DFT results

BaPbV2O7 in No. 7 | r2SCAN+rVV10 | formation energy from the elements: -2.6 eV atom⁻¹
WB2P4 in No. 194 | DFT-HSE06 | computed E_gap: 0.3 eV
InGa12AlN14 in No. 146 | DFT-r2SCAN | modulus of rigidity (G): 107 GPa | elastic modulus: 271 GPa
Rb2ZnAlAs2Br in No. 67 | DFT-r2SCAN | modulus of rigidity (G): 17 GPa | elastic modulus: 42 GPa
TiFeRuSi in No. 216 | DFT-r2SCAN | V/N: 12 Å³ per atom
Mg5Ga6O14 in No. 51, temperature: 300 | DFT-r2SCAN | lattice contribution to the thermal conductivity at 300 K (directional average, single isotope per element, r2SCAN + BTE): 14.48 W/mK | four-phonon (4ph) share of scattering among the phonons responsible for heat transport at 300 K from the Peierls–Boltzmann equation in r2SCAN: 3.5 % | κ-weighted median phonon MFP (r2SCAN, BTE, 300 K): 36.9 nm
rock-salt CsH in No. 225 | r2SCAN with independent particles and HSE06's gap | Abbe value: 14.0 | spread of the absorption onset energy E_onset between polarisations: 0.00 eV | IPA optical dielectric constant: 2.81 | theoretical maximum solar cell efficiency for a film 500 nm thick: 2.4 % | abs. coeff. (589 nm): 0.00 per μm
Cd9Ga4Te11 (1 0 0) in No. 25 | r2SCAN+rVV10 | specific surface energy: 0.4 J m⁻²
Sc3TaO7 in No. 12 | DFT-r2SCAN | magnetic moment per atom: 0.0 μB/atom
OsSiS in No. 31 | DFT-HSE06 | V/N: 15 Å³ per atom
GdAlTeO6 in P-31c | DFT-HSE06 | computed Eg^dir: 5.65 eV
Sm4TaN5 (1 0 0) in No. 12 | DFT-r2SCAN | E_vac − EF: 3.1 eV
BeBO3 in No. 14 | DFT-r2SCAN | modulus of rigidity (G): 40 GPa | elastic modulus: 103 GPa
Sc3InS6 in No. 146 | DFT-r2SCAN | formation energy from the elements: -1.8 eV atom⁻¹
NaGaTe2 in No. 122 | r2SCAN+rVV10 | formation energy from the elements: -0.7 eV atom⁻¹
YAu in No. 63 | DFT-r2SCAN | modulus of rigidity (G): 16 GPa | elastic modulus: 47 GPa
Ca2NiCuH6 in No. 225 | DFT-r2SCAN | photon-energy span of the optically clear window above the lowest-lying plasmon mode: 0.14 eV | hyperbolic window width ΔE: 0.00 eV | C* (CIE L*C*h): 5 | CIELAB lightness: 69 | a* (CIE 1976 L*a*b*): -4 | yellowness (b*): 3
HfSnGeO6 in P42nm | MPB, on r2SCAN with the gap of HSE06 | minimum wavelength for anomalous GVD in a waveguide: 547 nm
WAs2Te2 in No. 160 | r2SCAN+D4 | B0: 33 GPa
Pt6Si5 (1 0 -1) in No. 11 | DFT-r2SCAN | E_vac − EF: 4.8 eV
double perovskite Ba2MnWO6, temperature: 300 | Boltzmann equation in r2SCAN+U | mean fractional linewidth ⟨Γ/ω⟩ at T = 300 K from the r2SCAN+U phonon Boltzmann equation: 2.23 % | κC/(κP + κC) at T = 300 K (r2SCAN+U phonon BTE): 7.88 %
Nb6GaAl in Pm-3 | DFT-r2SCAN | V/N: 17 Å³ per atom
ScHf2Ir2PtSnBiTe in No. 44 | DFT-r2SCAN | magnetic moment per atom: 0.0 μB/atom
BaPd3Ge2 in No. 191 | DFT-PBEsol | V/N: 19 Å³ per atom